With PET-OMAD-S (machine-learned potential), we obtain for MgSbS2I (No. 12) (remark: without LO-TO splitting) a highest zone-center phonon frequency of 313 cm⁻¹. Calculations on a freestanding sheet of NbS2 (niobium disulfide) (uniaxial strain εyy = -1%, y in-plane and ⊥ shortest lattice vector) with WC (remark: without LO-TO splitting) yield a highest zone-center phonon frequency of 403 cm⁻¹. With PET-OMat-S (machine-learned potential), we obtain for Hg2TlAlCl4 (Cm) (remark: doubtful: it relaxed to a cell whose proportions differ from the given one's by over 8%; without LO-TO splitting) a highest zone-center phonon frequency of 476 cm⁻¹. Calculations on SnMg2SiN4 (No. 82) (biaxial ε∥ = -4.5%, (001) plane) with GGA-PBEsol (remark: without LO-TO splitting) yield a highest zone-center phonon frequency of 793 cm⁻¹. With PET-OMat-S (machine-learned potential), we obtain for BaMnAlIn2 (P4/mmm) (remark: without LO-TO splitting) a highest zone-center phonon frequency of 364 cm⁻¹. With GGA-PBEsol, we obtain for Al4CuYGe2 (No. 166) (remark: without LO-TO splitting) a highest zone-center phonon frequency of 311 cm⁻¹. Calculations on Pb2Ti6O (No. 164) with PET-MAD-S 1.6 (machine-learned potential) (remark: without LO-TO splitting) yield a highest zone-center phonon frequency of 463 cm⁻¹. Calculations on AgRu4Nb3 (No. 139) with GGA-PBEsol (remark: without LO-TO splitting) yield a highest zone-center phonon frequency of 254 cm⁻¹. With HSE06, we obtain for YRh2B2C (I4/mmm) (at 5 GPa) (remark: without LO-TO splitting) a highest zone-center phonon frequency of 1323 cm⁻¹. Calculations on Pd6FeHf (No. 123) with PET-OMat-S (machine-learned potential) (remark: not the ground state; without LO-TO splitting) yield a highest zone-center phonon frequency of 203 cm⁻¹. Calculations on Ga2Al4AsSb5 (P3m1) with PET-OMAD-S (machine-learned potential) (remark: without LO-TO splitting) yield a highest zone-center phonon frequency of 344 cm⁻¹. With WC, we obtain for ZnLiKTe2 (No. 119) (remark: without LO-TO splitting) a highest zone-center phonon frequency of 349 cm⁻¹. With SevenNet-0+D3(BJ) (machine-learned potential), we obtain for HgCa2O3 (No. 164) (remark: without LO-TO splitting) a highest zone-center phonon frequency of 454 cm⁻¹. With PET-OMat-S (machine-learned potential), we obtain for Mg2Ni3Y3N2 (No. 166) (remark: without LO-TO splitting) a highest zone-center phonon frequency of 544 cm⁻¹. Calculations on Ni3PO7 (No. 160) with SevenNet-0 (machine-learned potential) (remark: not the ground state; doubtful: it relaxed to a cell whose proportions differ from the given one's by over 8%; without LO-TO splitting) yield a highest zone-center phonon frequency of 902 cm⁻¹. Calculations on NiPt2Pd3Fe2 (No. 38) with EAM (force field) (remark: without LO-TO splitting) yield a highest zone-center phonon frequency of 257 cm⁻¹.